InAlP2 (space group P-4m2), N at an interstitial site (N_i)
functional: DFT-HSE06
distance from the N atom to its nearest neighbour, P (charge +1): 1.58 Å
distance from the N atom to its nearest neighbour, P (charge 0): 1.66 Å
distance from the N atom to its nearest neighbour, P (charge -1): 1.71 Å

zinc-blende InP (space group F-43m), interstitial N
functional: DD-RSH-CAM
distance from the N atom to its nearest neighbour, P (charge +2): 1.63 Å